| Compound | Symmetry | System | Method | Remark | Gallium-69 contact hyperfine constant [MHz] | Dipolar hyperfine coupling T(⁶⁹Ga) (A∥ = A_iso + 2T) [MHz] |
|---|---|---|---|---|---|---|
| hexagonal gallium(III) nitride | - | interstitial F atom, charge 0, spin 1/2, about Cs symmetry, nucleus: Ga with 4 N at 1.93 to 1.95 Å, 4.1 Å from the atom with the most spin, mean of 2 alike | PBEsol on HSE06 geometries | this charge is never the stable one; the isotropic part lacks core polarization | -2.09 | 2.40 |
| β-gallium(III) oxide | #12 | Ni dopant on a Ga site, charge -1, spin 1, on the Ga site with 6 O at a mean 2.00 Å, about Cs symmetry, nucleus: Ga with 6 O at 1.90 to 2.12 Å, 3.02 Å from the atom with the most spin, mean of 2 alike | HSE06 | the isotropic part lacks core polarization | -6.30 | 0.51 |
| IGZO | #10 | Al–vacancy complex (Al_{Zn}–Va_{Zn}), Ga and Zn ordered in rows, charge 0, spin 1/2, about C1 symmetry, nucleus: Ga with 5 O at 1.87 to 2.17 Å, 1.9 Å from the atom with the most spin | r2SCAN on HSE06 geometries | this charge is never the stable one; the isotropic part lacks core polarization; in a test radical the isotropic part was over 25% off the all-electron value | -99.5 | -1.36 |